crystal	symmetry	case	method	remark	result
CaGeIn4O8	R3m	-	DFT-PBEsol	-	lowest Γ-point phonon frequency excluding acoustic modes (imaginary reported as negative) 88.80 1/cm
Hf₂CuAs₄	P-4m2, no. 115	-	MACE-MPA-0 (machine-learned potential)	-	lowest Γ-point phonon frequency excluding acoustic modes (imaginary reported as negative) 67.34 1/cm
NbRu₂Cu	P4/mmm, no. 123	-	DFT-HSE06	-	lowest Γ-point phonon frequency excluding acoustic modes (imaginary reported as negative) 145.2 1/cm
Sr₂Au₂ZnSi₅	Amm2, no. 38	-1% uniaxial strain along [100]	DFT-r2SCAN	-	lowest Γ-point phonon frequency excluding acoustic modes (imaginary reported as negative) 68.95 1/cm
ZrAuGe₂	P4/nmm, no. 129	-	DFT-PBEsol	-	lowest Γ-point phonon frequency excluding acoustic modes (imaginary reported as negative) 32.43 1/cm; basal-plane ρe-ph at 300 K 30.26 μΩ cm; c-axis electron-phonon resistivity at 300 K 43.17 μΩ cm; total EPC strength λ 0.544; mean free path le of conduction electrons at 300 K 5.036 nm
Ir₂Au	I4/mmm, no. 139	-	DFT-PBEsol	-	lowest Γ-point phonon frequency excluding acoustic modes (imaginary reported as negative) 82.15 1/cm; basal-plane ρe-ph at 300 K 13.54 μΩ cm; c-axis electron-phonon resistivity at 300 K 12.95 μΩ cm; total EPC strength λ 0.442; mean free path le of conduction electrons at 300 K 6.271 nm
In2AlGaSe4	I-42m	-	DFT-r2SCAN	-	lowest Γ-point phonon frequency excluding acoustic modes (imaginary reported as negative) -47.34 1/cm
InGaS₂Se	Cm, no. 8	+2.25% biaxial strain in the (001) plane, other dimensions held	DFT-PBEsol	-	lowest Γ-point phonon frequency excluding acoustic modes (imaginary reported as negative) 30.64 1/cm
CaTi₂Au₃	P4/mmm, no. 123	-	SevenNet-0 (machine-learned potential)	-	lowest Γ-point phonon frequency excluding acoustic modes (imaginary reported as negative) 34.76 1/cm
ScAg₂Al₃	P6/mmm, no. 191	-	DFT-HSE06	-	lowest Γ-point phonon frequency excluding acoustic modes (imaginary reported as negative) -25.96 1/cm
K₂CdGeS₄	I-4, no. 82	-	DFT-PBEsol	-	lowest Γ-point phonon frequency excluding acoustic modes (imaginary reported as negative) 58.11 1/cm; average ε∞ 4.672; isotropically averaged refractive index n(λ → ∞) 2.162; birefringence Δn (ne − no) -0.101
barium aluminate	P6₃22, no. 182	-	MACE-MPA-0 (machine-learned potential)	-	lowest Γ-point phonon frequency excluding acoustic modes (imaginary reported as negative) 59.66 1/cm
CsK₄CuO₂S	P4/mmm, no. 123	on the lattice of RbK4CuO2S	DFT-PBEsol	-	lowest Γ-point phonon frequency excluding acoustic modes (imaginary reported as negative) 46.03 1/cm
KLaTl₂I₆	R3, no. 146	-	DFT-PBEsol	-	lowest Γ-point phonon frequency excluding acoustic modes (imaginary reported as negative) 21.05 1/cm; average ε∞ 4.225; isotropically averaged refractive index n(λ → ∞) 2.055; birefringence Δn (ne − no) -0.029
La2FeAlO6	I4/m	-1.5% biaxial strain in the (001) plane	DFT-PBEsol	not the ground state	lowest Γ-point phonon frequency excluding acoustic modes (imaginary reported as negative) -29.31 1/cm
Si₇C	Amm2, no. 38	+3.38% shear strain between [100] and [001]	Tersoff (force field)	-	lowest Γ-point phonon frequency excluding acoustic modes (imaginary reported as negative) 180.5 1/cm